Within HSE06 hybrid DFT, Ir_{Al} in 2H-AlN (charge 0, spin 1, about C3v symmetry, nucleus: Al with 4 N at 1.88 to 1.91 Å, 3.21 Å from the atom with the most spin, mean of 3 alike) (remark: the isotropic part lacks core polarization) is found to have an aluminum-27 A-tensor principal value closest to zero of 4.97 MHz, an intermediate-magnitude principal value of the ²⁷Al hyperfine tensor of 5.27 MHz and a largest-magnitude principal component of A(²⁷Al) of 6.82 MHz.

Within HSE06 hybrid DFT, Sc_{Al} in α-Al2O3 (charge +1, spin 1/2, about C1 symmetry, nucleus: Al with 6 O at 1.82 to 2.01 Å, 2.01 Å from the atom with the most spin) (remark: the isotropic part lacks core polarization) is found to have an aluminum-27 A-tensor principal value closest to zero of -7.49 MHz, an intermediate-magnitude principal value of the ²⁷Al hyperfine tensor of -9.38 MHz and a largest-magnitude principal component of A(²⁷Al) of -9.85 MHz.